{"compound": "B2H6 adsorbate on the clean (111) surface of iridium", "system": "coverage 0.98 per nm², reacted: split into B2H3 (on Ir) and 3 × H (on Ir), 4 B-H bonds opened", "method": "r²SCAN+rVV10", "Bader charge of the adsorbate, summed over its original atoms [e]": 0.08, "change in work function on adsorption (ΔΦ) [eV]": -0.38}
{"compound": "GeCl4 adsorbate on the clean (110) surface of tungsten", "system": "coverage 0.88 per nm², reacted: split into GeCl (on W) and 3 × Cl (on W), 3 Ge-Cl bonds opened", "method": "r²SCAN+rVV10", "Bader charge of the adsorbate, summed over its original atoms [e]": -2.29, "change in work function on adsorption (ΔΦ) [eV]": -0.03}